Calculated properties

Formula, Symmetry, Theory, Volume-specific absorption cross-section σ_abs/V of a small sphere in H₂O (400–700 nm) [μm²/μm³], Volume-specific absorption cross-section σ_abs/V of a small sphere in H₂O (700–1350 nm) [μm²/μm³]
LaAg2Zn4, I4/mmm, r2SCAN meta-GGA, 13, 4.1
Mg₅Ga₂Bi, #140, r2SCAN meta-GGA, 11, 4.5
CaPd₄Al₆, #187, r2SCAN meta-GGA, 26, 2.9
BaLa₂CuS₄, #63, r2SCAN+rVV10, 3.7, 12
Ba₃Cu₂As₄, #12, r2SCAN+rVV10, 15, 5.0
TbFe2Si2, I4/mmm, r2SCAN meta-GGA, 17, 6.8
ScRuIn, #63, r2SCAN meta-GGA, 12, 4.3
Ba₃Ga₂Al₃, #194, r2SCAN meta-GGA, 14, 4.9
Ba₂MgIn₄Sn₃, #115, r2SCAN meta-GGA, 14, 4.3
ZrRuSi, #189, r2SCAN meta-GGA, 10, 4.6
Ca₂Zn₃, #71, r2SCAN meta-GGA, 26, 4.7
CaPdAu₅, #119, r2SCAN meta-GGA, 22, 4.2
Pr2Ni5B4, C2/m, r2SCAN meta-GGA, 17, 5.2
Y₂ScRuGa₃Ge₂, #38, r2SCAN meta-GGA, 8.8, 3.2
Ir, P42/mnm, r2SCAN meta-GGA, 7.7, 1.8
Ca2Rh2As, Fdd2, r2SCAN meta-GGA, 18, 5.6